DFT results

## HfZrO4 (space group No. 7), O-site C (CO), polar orthorhombic phase, Hf and Zr in alternate (001) planes, charge +2, on the O site with 2 Hf at 2.12 to 2.24 Å and 2 Zr at 2.15 to 2.26 Å
DFT (r2SCAN) results
remark: such values missed their lab check, which had only other elements
initial-state chemical shift of the zirconium 3d binding energy for one atom 2.2 Å from the centre of the defect, referenced to the perfect lattice: -0.38 eV
initial-state chemical shift of the zirconium 3d binding energy for one atom 2.7 Å from the centre of the defect, referenced to the perfect lattice: 0.46 eV
initial-state chemical shift of the zirconium 3d binding energy for one atom 3.5 Å from the centre of the defect, referenced to the perfect lattice: 0.47 eV
initial-state chemical shift of the zirconium 3d binding energy for one atom 5.1 Å from the centre of the defect, referenced to the perfect lattice: 0.57 eV

## reaction RhCl* + H* → Rh* + HCl* on Si-terminated MnP-type RhSi(011) (axes b < a < c)
optB88-vdW//rev-vdW-DF2 results
remark: this method puts whole depositions too far uphill
reaction energy E_rxn, non-interacting separate adsorbates: 1.40 eV

## W2NiB2 (space group No. 71), r2SCAN structure, axes a < b < c
PBEsol + Boltzmann transport with a constant mean free path results
remark: not checked against measurements
transverse orbital magnetoresistance ratio averaged over three axes for field times mean free path of 100 T nm: 3.1 %
transverse orbital magnetoresistance ratio averaged over three axes for field times mean free path of 1000 T nm: 75 %
orbital Δρ/ρ (B ∥ I, three-axis average, Bℓ = 100 T nm): 1.4 %
orbital Δρ/ρ (B ∥ I, three-axis average, Bℓ = 1000 T nm): 26 %

## unsupported 8-cation-layer slab model of the brookite TiO2 (100) surface, indexed on a 9.2 × 5.4 × 5.1 Å cell, bare
r²SCAN+rVV10 results
remark: not checked against measurements
average Bader charge per cation in cation layer 1 from each surface, both sides averaged: 2.24 e
average Bader charge per cation in cation layer 2 from each surface, both sides averaged: 2.35 e
average Bader charge per cation in cation layer 3 from each surface, both sides averaged: 2.35 e
average Bader charge per cation in cation layer 4 from each surface, both sides averaged: 2.35 e

## the aqueous conversion of [Cu(H2NSO3)(H2O)3] (roughly tetrahedral, singlet, ligand bound by 1 amide N) to [Cu(H2NSO3)(H2O)] (linear, singlet, ligand bound by 1 amide N), balanced by liquid water; ligand, in any protonation state: sulfamate
r²SCAN-D4/SMD//B3LYP-D4 with no outer waters results
remark: not checked against measurements
ΔG° at 25 °C: -0.5 kJ/mol

## amorphous In-Ga-Zn-O (In:Ga:Zn = 1:3:2), In atom (bonded to 5 O; 2.48 Å from the defect) at an O vacancy (charge 0; the missing O was bonded to 2 In, 1 Ga and 1 Zn; nearest metals In at 1.4 Å, Ga at 1.6 Å, In at 2.5 Å, Zn at 2.6 Å and Ga at 3.7 Å)
DFT (r2SCAN) results
remark: such values missed their lab check, which had only other elements; a learned potential made the glass
indium-115 quadrupolar coupling C_Q: 407 MHz
η (EFG): 0.85

## WSSe/WSSe bilayer (AbA BcB, bottom layer Se-W-S, top layer S-W-Se, both read upward), sites lettered from the bottom, anions in capitals, in an applied vertical field D/ε0, positive upward, atoms held fixed
rev-vdW-DF2 results
remark: not checked against measurements
theoretical E_gap under a 2 V/nm applied field: 1.026 eV

## Si-Si bond cleavage in Si(OH)F2-SiH3 (a cluster model of silicon) by HF2⁻ in aqueous solution, 3 further explicit waters, etchant at 1 mol/L, associative path
DLPNO-CCSD(T)/CBS//B3LYP-D4 plus ωB97M-V/SMD solvation results
remark: this method missed its lab check; in ωB97M-V/SMD it lies below a neighboring minimum, so is no barrier from that side
relative Gibbs energy of TS4 (hydrogen transfer, 25 °C, separated reactants taken as zero): 34.2 kJ/mol
G(TS5) − G(separated reactants) at 25 °C for the step with 2 H transfers: 32.6 kJ/mol

## breaking of the germanium–oxygen bond of Ge(OH)2F-OSiH3, a cluster mimicking the oxide formed from SiGe, by the F⁻ ion in water, 3 further explicit waters, etchant at 1 mol/L, associative path
ωB97M-V/SMD//B3LYP-D4 results
remark: this method missed its lab check
Gibbs free energy of the reactant complex relative to the separated reactants at 25 °C: 14.8 kJ/mol
G(TS1) − G(separated reactants) for Ge–F formation at 25 °C: 22.7 kJ/mol
free-energy difference at 25 °C (first intermediate, an adduct, minus separated reactants): -23.6 kJ/mol
G(TS2) − ΣG(isolated reactants) for the Ge–O bond-forming step at 25 °C: 1.2 kJ/mol
relative free energy at 25 °C of the adduct formed as the second intermediate, with the sum of the isolated reactants set to zero: -4.1 kJ/mol
Gibbs free energy change at 25 °C from the separated reactants to the third transition state (2 H transfers): 31.9 kJ/mol

## gas-phase reaction Pt(PF3)4 → Pt(PF3)3 + PF3
ωB97M-V//PBE0-D3(BJ) results
remark: not checked against measurements
bond strength as the dissociation enthalpy at T = 298 K: 114.6 kJ/mol
reaction Gibbs free energy at 298 K and 1 bar: 50 kJ/mol
reaction Gibbs free energy at 500 K and 1 bar: 4 kJ/mol
reaction Gibbs free energy at 700 K and 1 bar: -41 kJ/mol

## aq. reaction producing GeCl3(OOH) + GeH3(OH) from H2O2 + GeCl3(OGeH3), undissociated molecules at 1 mol/L in pure water, no explicit solvent
ωB97M-V/SMD//B3LYP-D4 results
remark: checked against only a few measurements
reaction free energy at 25 °C: 31.3 kJ/mol
electronic reaction energy ΔE: 32.4 kJ/mol

## hydroxylated monoclinic HfO2(-111) slab with a terminal OH density of 2.3 nm⁻² and a bridging OH density of 2.3 nm⁻², reaction O-H* + SiMe3(NMe2) → O-SiMe3* + HNMe2 (SiMe3(NMe2) = (dimethylamino)trimethylsilane), 1.31 nm² cell
rev-vdW-DF2//r²SCAN+rVV10 results
remark: r2SCAN+rVV10 missed its lab check on barriers; the adsorbed and transition states count from slightly different forms of the surface; the reference surface relaxed to a lower form
surface reaction barrier starting from the adsorbed state: 0.79 eV

## rock salt GaN with Sc on 33.3% of the cation sites, stress-free, one quasi-random Ga32Sc16N48 cell
HSE06 on r²SCAN+rVV10 geometries results
remark: the same calculation in r2SCAN+rVV10 missed its lab check
total energy relative to the wurtzite structure: 388.7 meV per formula unit

## (110) MgF2, reaction Mg* + 2 F* + HNMe2(g) → Mg vacancy + MgF(NMe2)(g) + HF(g) at a top Mg atom (originally bonded to 5 F), 1.58 nm² cell
r²SCAN+rVV10 results
remark: this method missed its lab check on which materials etch
net reaction energy per atom removed: 7.66 eV

## AlHCl* dissociation to AlH* + Cl* at the (111) surface of iridium
r²SCAN+rVV10//rev-vdW-DF2 results
remark: the same calculation in rev-vdW-DF2 missed its lab check; a bond is so stretched that an adsorbate may be little more than its pieces; the barrier may be far too high, as the path may not begin at the reactant's lowest pose
transition-state energy relative to the adsorbed reactant: 1.54 eV

## the gas-phase dissociation MoH2Cl3 → MoHCl3 + H
B2GP-PLYP-D3(BJ)//ωB97X-D3(BJ) results
remark: not checked against measurements
energy required to break the bond at T = 0 K: 1.86 eV

## splitting of surface-bound MoO2NCl into surface-bound MoO2N and one chlorine adatom on the (001) face of beta-Mo2N terminated by molybdenum and nitrogen
harmonic transition-state theory on r²SCAN+rVV10//rev-vdW-DF2 results
remark: the same calculation in rev-vdW-DF2 missed its lab check on barriers
log10 of the forward rate constant in s⁻¹ at 200 °C: 11.5
log10 of the forward rate constant in s⁻¹ at 300 °C: 11.7
log10 of the forward rate constant in s⁻¹ at 400 °C: 11.9
lg(k_rev/s⁻¹) at 300 °C, site-normalised, unit coverages: 9.9

## HCOOH/Mo(321)
detailed balance with unit sticking on RPBE//rev-vdW-DF2 results
remark: the same calculation in rev-vdW-DF2 missed its lab check on binding energies
log10 of the thermal desorption rate constant k_des in s⁻¹ at 200 °C: 6.3
log10 of the thermal desorption rate constant k_des in s⁻¹ at 300 °C: 8.2
log10 of the thermal desorption rate constant k_des in s⁻¹ at 400 °C: 9.5

## intermediate in the aqueous cleavage of the Si-H bond of Si(GeH3)(SiH3)2-H (a cluster model of SiGe) by OH⁻, 3 further explicit waters, etchant at 1 mol/L, associative path; at this point: adduct
ωB97M-V/SMD//B3LYP-D4 results
Wiberg index of the scissile Si–H bond to the leaving group: 0.91
net atomic charge of the silicon centre from intrinsic atomic orbitals: 0.51 e
q_IAO(leaving H): -0.14 e
Wiberg bond order of the new Si–O bond: 0.51

## the gas-phase reaction [Li(OH)]2 → 2 Li(OH)
CCSD(T)//PBE0-D3(BJ) results
remark: not checked against measurements
Δ_dissH(298 K): 258.0 kJ/mol

## NH2/NH3-terminated GaN(0001) (3:1 ratio, all surface Ga atoms capped), band of the N-H stretch of hydrogen-bonded NH3 bonded to Ga (the 2nd highest in wavenumber of 3 such; 3 modes per cell), 1.0 nm² cell
DFT (PBEsol) results
remark: not checked against measurements; the slab has an unscreened polarization field; rough, from few k-points
IR intensity per cell summed over both in-plane directions: 3900 km/mol

## gas-phase dissociative electron attachment e⁻ + Mo(iPrCp)2H2 → Mo(iPrCp)2H⁻ + H
B2GP-PLYP-D3(BJ)//ωB97X-D3(BJ) results
remark: not checked against measurements
thermochemical onset at 0 K: 1.96 eV

## amorphous InGaZnO4 (cooled at 3 K/ps), O atom (neighbours Ga at 1.88 Å (which has 4 O), Zn at 2.00 Å (3 O), Zn at 2.10 Å (4 O), In at 2.18 Å (5 O); 2.97 Å from the defect) at an O vacancy (charge +2; the missing O was bonded to 1 In, 1 Ga and 2 Zn; nearest metals Zn at 2.2 Å, In at 2.5 Å, Ga at 2.7 Å, Zn at 3.0 Å and In at 3.5 Å)
HSE06 ΔSCF on r²SCAN geometries results
remark: not checked against measurements; a learned potential made the glass; includes a lasting rearrangement of the glass; without the cell's charged background, about 0.2 eV higher per unit of positive charge
ΔE_B(O 1s) with respect to the pristine-film O average: 0.87 eV

## reaction Cu(dmap)2* → Cu(CH3N(CH3)CH2CH(CH2)O)(dmap)* + H* on Al-terminated θ-CuAl2(001) precovered with 5.5 CH3 per nm², 1.83 nm² cell, dmap: 1-dimethylamino-2-propoxide
optB88-vdW//rev-vdW-DF2 results
remark: the same calculation in rev-vdW-DF2 missed its lab check on clean surfaces' barriers; the surface itself rearranges; the layer rearranges into a higher form than its reference, and a lower one may exist; it binds differently on the clean surface
ΔE_a,app (covered − clean), with gas-phase reference states: 0.90 eV

## Sc_i in amorphous SiO2, charge +2, Fermi level at mid-gap, mean over cells' lowest sites
DFT (r2SCAN) results
remark: not checked against measurements; a learned potential made the glass
solution energy referenced to bulk Sc: 0.14 eV
solution energy relative to a free scandium atom: -3.87 eV

## bare ruthenium(0001), reaction Ta(NMe2)5 → C10H29N5Ta* + H* (by C-H scission; Ta(NMe2)5 = pentakis(dimethylamido)tantalum) at a full inhibitor layer of acetic acid (bound by AcOH → C2H3O2* + ½ H2; 7.6 per nm²), 1.57 nm² cell, gas at 10 Pa
transition-state theory on rev-vdW-DF2//r²SCAN+rVV10 results
remark: not checked against measurements; from a constrained structure, not a true saddle; the inhibitors move aside, over an unknown barrier; with estimated vibrations
Arrhenius activation energy of the reaction from the adsorbed state at 250 °C: 4.86 eV
log10 of the forward rate constant from the adsorbed state (s⁻¹) at 250 °C: -37.3
log10 of the reaction probability at 250 °C: -52.8

## the second transition state in the aqueous cleavage of the Ge-O bond of GeCl3-OGeH3 (a cluster model of GeO2) by HF with H3O⁺, 3 further explicit waters, etchant at 1 mol/L, its parts already together, associative path; at this point: H transfer
ωB97M-V/SMD//B3LYP-D4 results
Wiberg index of the scissile Ge–O bond to the leaving group: 0.62
net atomic charge of the germanium centre from intrinsic atomic orbitals: 1.30 e
q_IAO(leaving O): -0.79 e

## hydroxylated wurtzite ZnO(0001) (5.6 bridging OH/nm²), RuO4 adsorbed, 1.08 nm² cell
transition-state theory on HSE06-D3(BJ)//r²SCAN+rVV10 results
remark: not checked against measurements; includes a rearrangement of the surface; the polar slab has an unscreened field
activation energy of non-dissociative desorption at 250 °C (Arrhenius): 0.88 eV
decadic logarithm of the molecular desorption rate constant in s⁻¹ at 150 °C: 6.8
decadic logarithm of the molecular desorption rate constant in s⁻¹ at 250 °C: 8.8
decadic logarithm of the molecular desorption rate constant in s⁻¹ at 350 °C: 10.2
decadic logarithm of the molecular desorption rate constant in s⁻¹ at 450 °C: 11.1

## Rh (space group No. 225), Ni impurity on the (111) surface, unreconstructed, with the B step (close-packed, with a triangular microfacet), on the vicinal (332) surface with terraces 12.3 Å wide, one Ni per 8.0 Å of step, with Ni attached to the step as an adatom
LDA on rescaled PBEsol geometries results
magnetic moment on the Ni atom: 0.0 Bohr magnetons

## gallium zinc oxide (amorphous, 1 Ga per 2 Zn), O atom (bonded to 2 Ga and 2 Zn at 1.92 to 2.24 Å), defect-free, quenched sample 1
HSE06 on r²SCAN geometries results
remark: such values missed their lab check; a learned potential made the glass
¹⁷O NMR quadrupolar coupling parameter C_Q: -3.34 MHz

## the gas-phase dissociative electron attachment e⁻ + Bi(OMe)2 → Bi(OMe)⁻ + OCH3
r²SCAN-D4//ωB97X-D3(BJ) results
remark: not checked against measurements
thermochemical onset at 0 K: 0.84 eV

## β-Si3N4 (space group P63/m), Mg migration by the interstitial mechanism, path: the lowest for long-range travel along one line, charge +2
DFT (r2SCAN) results
remark: not checked against measurements
activation energy for migration: 0.10 eV
ΔV_m (> 0 if the migration barrier rises under compression): 0.1 Å^3
strain derivative of the migration barrier for biaxial strain in the (001) plane (tensile positive): -11 meV/%
strain derivative of the migration barrier for uniaxial stress along [100] (tensile strain positive): -3 meV/%